| Compound | Case | Functional | Remark | Result |
|---|---|---|---|---|
| clean TiN(100) | reaction TiBr4 → TiBr3* + Br*, surface cell area 1.16 nm², p = 10 Pa | transition-state theory on optB88-vdW//r2SCAN+rVV10 | r2SCAN+rVV10 missed its lab check on sticking probabilities | Arrhenius parameter E<sub>a</sub> for the rate constant from the adsorbed state at 250 °C 0.96 eV; decadic logarithm of the rate coefficient in s⁻¹ for reaction out of the adsorbed state at 250 °C 4.1; log10 of the reverse rate constant in s⁻¹ at 250 °C 11.2; log10 of the forward rate per site in s⁻¹ at 250 °C, ignoring the reverse reaction 3.8 |
| amorphous HfO<sub>2</sub> with 6.7 OH/nm² | reaction O-H* + Hf(NMe2)4 → O-Hf(NMe2)3* + HNMe2 (Hf(NMe2)4 = tetrakis(dimethylamido)hafnium) at a full inhibitor layer of CF3C2H4SH (bound by CF3C2H4SH + OH* → C3H4SF3* + H2O; 3.3 per nm²), surface cell area 1.19 nm², p = 10 Pa | transition-state theory on r2SCAN+rVV10 | not checked against measurements; an unconfirmed saddle; one patch of a glass that a learned potential made; with estimated vibrations | Arrhenius parameter E<sub>a</sub> for the rate constant from the adsorbed state at 250 °C 0.56 eV; log10 A (s⁻¹), reaction from the adsorbed state, 250 °C 7.2; decadic logarithm of the rate coefficient in s⁻¹ for reaction out of the adsorbed state at 250 °C 1.7; log10 of the reverse rate constant in s⁻¹ at 250 °C 10.7; decadic logarithm of the reaction probability per incident molecule at 250 °C -10.7 |
| amorphous SiO<sub>2</sub> with 4.1 OH/nm² | reaction Mo(CO)6 → Mo(CO)5* + CO at a full inhibitor layer of (dimethylamino)dimethyl(octyl)silane (bound by SiMe2(nOct)(NMe2) + H* → SiC10H23* + C2H7N; 2.8 per nm²), surface cell area 1.45 nm², p = 10 Pa | transition-state theory on r2SCAN+rVV10 | not checked against measurements; a higher saddle may lie on the way; an unconfirmed saddle; one patch of a glass that a learned potential made; the slab has a lower form; with estimated vibrations | Arrhenius parameter E<sub>a</sub> for the rate constant from the adsorbed state at 250 °C 2.83 eV; log10 A (s⁻¹), reaction from the adsorbed state, 250 °C 12.1; decadic logarithm of the rate coefficient in s⁻¹ for reaction out of the adsorbed state at 250 °C -15.2; log10 of the reverse rate constant in s⁻¹ at 250 °C 11.0; decadic logarithm of the reaction probability per incident molecule at 250 °C -25.3 |
| W (110), bare | reaction Hf(OiPr)4 → C12H27HfO4* + H* (by C-H scission; Hf(OiPr)4 = tetraisopropoxohafnium) at a full inhibitor layer of butanethiol (bound by BuSH → C4H9S* + ½ H2; 6.1 per nm²), less one molecule per cell,, surface cell area 1.48 nm², p = 10 Pa | transition-state theory on rev-vdW-DF2//r2SCAN+rVV10 | not checked against measurements; the reference layer relaxed to a lower form; with estimated vibrations | Arrhenius parameter E<sub>a</sub> for the rate constant from the adsorbed state at 250 °C 1.42 eV; decadic logarithm of the rate coefficient in s⁻¹ for reaction out of the adsorbed state at 250 °C -4.1; log10 of the reverse rate constant in s⁻¹ at 250 °C 9.3; decadic logarithm of the reaction probability per incident molecule at 250 °C -18.8 |
| Cu (111), bare | reaction HfI4 → HfI3* + I* at a full inhibitor layer of butylphosphonic acid (bound by BuPO3H2 → PC4H10O3* + ½ H2; 5.4 per nm²), surface cell area 1.48 nm², p = 10 Pa | transition-state theory on optB88-vdW//r2SCAN+rVV10 | not checked against measurements; a higher saddle may lie on the way; a surface atom is drawn up, over an unknown barrier; an inhibitor lifts off the surface, over an unknown barrier; an unconfirmed saddle; includes a rearrangement of the surface; the inhibitors move aside, over an unknown barrier; with estimated vibrations | Arrhenius parameter E<sub>a</sub> for the rate constant from the adsorbed state at 250 °C 0.14 eV; decadic logarithm of the rate coefficient in s⁻¹ for reaction out of the adsorbed state at 250 °C 11.4; log10 of the forward rate per site in s⁻¹ at 250 °C, ignoring the reverse reaction 1.4 |